Simulation summary

Task: estimate the r2SCAN+rVV10 result for the reaction Al-O + CH3OH → Al-OCH3 + H-O of one molecule with one Al-O bond in amorphous Al2O3 (at one 1.91 Å bond picked as typical, with the attacked Al bonded to 5 O, and the leaving O to 4 Al at angles of 91°, 92° and 156° to the bond, at the transition state) (remark: a learned potential made the glass; other bonds change too; the attacked bond doesn't fully break).
Answer: Bader charge on the attacked Al atom 2.51 e, Bader charge of the leaving oxygen -1.58 e, Bader charge on the O atom of the molecule -1.34 e and QTAIM charge of the transferred H atom 0.62 e

Task: estimate the r2SCAN+rVV10 result for the reaction Al-O + NH3 → Al-NH2 + H-O of one molecule with one Al-O bond in vitreous Zr2Al2O7 (at one 1.79 Å bond picked for a low product, with the attacked Al bonded to 4 O, and the leaving O to 2 Al and 1 Zr at angles of 112° and 135° to the bond, before the molecule comes) (remark: a learned potential made the glass).
Answer: Bader charge on the attacked Al atom 2.48 e and Bader charge of the leaving oxygen -1.62 e

Task: estimate the r2SCAN+rVV10 result for the reaction Al-N + H2O → Al-OH + H-N of one molecule with one Al-N bond in vitreous Al3O3N (at one 1.87 Å bond picked for a low transition state, with the attacked Al bonded to 2 O and 2 N, and the leaving N to 4 Al at angles of 82°, 110° and 156° to the bond, before the molecule comes) (remark: a learned potential made the glass).
Answer: Bader charge on the attacked Al atom 2.45 e and Bader charge of the leaving nitrogen -2.39 e

Task: estimate the r2SCAN+rVV10 result for the reaction Al-O + H2O → Al-OH + H-O of one molecule with one Al-O bond in vitreous MgAl2O4 (activated complex at one 1.83 Å bond selected for a low-lying TS, attacked Al centre with 4 O ligands, departing O linked to 3 Al at 112° and 131° to that bond) (remark: a learned potential made the glass; other bonds change too).
Answer: Bader charge on the attacked Al atom 2.50 e, Bader charge of the leaving oxygen -1.62 e, Bader charge on the O atom of the molecule -1.46 e and QTAIM charge of the transferred H atom 0.68 e